* Ge3Sb2Se3Te3 (P1, No. 1), neutral interstitial O atom, 33-atom cell, from the pure elements: optB86b-vdW (remark: doubtful: it includes the strain energy of another functional's geometry) defect formation enthalpy ΔH_f -0.96 eV